- ZrSnTe4, sheet: DFT (LDA) density of states within about 0.2 eV of the Fermi level 0.341 states/eV per atom
- Ta6O (space group C2/m), -1% biaxial strain in the (001) plane: DFT-PBEsol density of states within about 0.2 eV of the Fermi level 0.529 states/eV per atom, energy relative to the unstrained cell 3.675 meV/atom, mean in-plane stress, positive in tension -3.535 GPa
- SrPbAsI (space group Pmm2): PBE+D3(BJ) lowest optical phonon at the zone centre (negative if imaginary) -29.72 cm⁻¹
- Ba2PSbO6 (space group Fm-3m, cubic): MACE-MPA-0 (machine-learned potential) lowest optical phonon at the zone centre (negative if imaginary) -190.8 cm⁻¹
- tetragonal zircon BiVO4 (space group I41/amd), at 12 GPa: DFT-PBEsol change in volume -7.774 %
- ordered Si0.5Sn0.5 (space group P-3m1, trigonal): DFT-PBE density of states within about 0.2 eV of the Fermi level 0.304 states/eV per atom, shear modulus (Hill average) 20.18 GPa, Young's modulus (Hill average) 53.30 GPa, elastic constant C11 67.44 GPa, elastic constant C12 38.40 GPa, elastic constant C13 32.93 GPa
- Ga3P2Sb (space group P3m1): DFT-PBEsol volume 23 Å³ per atom
- FeNi2 (space group Fd-3m, cubic): LAK (remark: doubtful: it includes the strain energy of another functional's geometry) formation energy 0.1 eV per atom